{"formula": "migration of Mo atoms through the bulk copper lattice", "xc": "PBEsol", "remark": "the same calculation in r2SCAN missed its lab check", "migration energy of the Mo–vacancy pair on Cu sites [eV]": 0.96}